DFT results

At the PBEsol level, LiTlHgTe₂ (C2/m) shows a mean electron mass of 0.18 electron masses.
According to r2SCAN+rVV10, a nanosheet of CoTeBr (C2/m) (1 layer) has a cleavage energy of 0.30 J/m².
According to BEEF-vdW, TiSnS₄ (C2/m) has a theoretical band gap of 0.00 eV.
According to HSE06, the (112̄0) face of RbScTe₂ (P6₃/mmc) (4.3 Å film) has a mean distance to the nearest neighbour of 3.031 Å, a distance between the film's outermost nuclei of 2.673 Å and a shortest distance between two atoms of 2.802 Å.
According to r2SCAN, the (0 1 0) face of SrZn₂F₆ (C2/m) (4.0 Å film) has an ionization potential of 8.05 eV.
According to r2SCAN, La4AsPSe2 (C2) has a mean distance from As to its 6 nearest neighbours of 3.035 Å and a mean distance from P to its 6 nearest neighbours of 3.006 Å.
According to PBEsol, a Co_{Ga} center in orthorhombic LaGaO₃ (1 in 8) (remark: doubtful: two programs disagree under PBEsol) has a substitution energy of 3.19 eV.
According to PET-OMat-S (machine-learned potential), an Y_{Hf} center in Hf₂S (P6₃/mmc) (1 in 16) has a substitution energy of 0.21 eV.
According to r2SCAN, a Ti_{Ca} center in K2NiF4-type Ca₂SiO₄ (I4/mmm) (1 in 10) has a lattice constant a of 3.549 Å, a lattice constant c of 11.65 Å, a mean distance from the doped site to its 9 nearest neighbours of 2.476 Å and a change in volume per atom of -0.932 %.
At the HSE06 level, the (112̄0) face of Rb₃OI (P6₃/mmc) (11.6 Å film) shows an electron affinity of 0.96 eV.
At the MACE-MPA-0 (machine-learned potential) level, a neutral Ga interstitial in Ga3Al4P2As5 (R3m) (56-atom cell, from the pure elements) shows a defect formation energy of 2.18 eV.
At the HSE06 level, a neutral v_{Sn} center (site 1 of 2) in Ag₁₂InSn₃ (P4/mmm) (32-atom cell, from the pure elements) (remark: doubtful: it includes the strain energy of another functional's geometry) shows a defect formation energy of 0.53 eV.
At the DD-PBE0 level, ordered Hf₀.₅Zr₀.₅S₀.₅Se₁.₅ (P3̄m1) shows a theoretical widest gap near the Fermi level of 0.806 eV and a theoretical gap between filled and empty levels of 0.806 eV.
According to HSE06, the (1 0 0) face of MgTl₂SiSe₄ (I4̄2m) (11.9 Å film) has an electron affinity of 4.88 eV.
At the r2SCAN+rVV10 level, Ga substituting for Sn (11-fold site) in LaRhSn5 (P4/mmm) (1 in 20) (remark: doubtful: the cells may differ in a second way, such as a distortion that only some of them made, so their differences needn't come from the stated change) shows a substitution energy of -0.30 eV.
At the PBEsol+D3 level, ordered Sn₀.₅Ge₀.₅S₂ (I4̄) (remark: doubtful: it relaxed to a cell whose proportions differ from the given one's by over 8%) shows a volume of 23.6 Å³ per atom.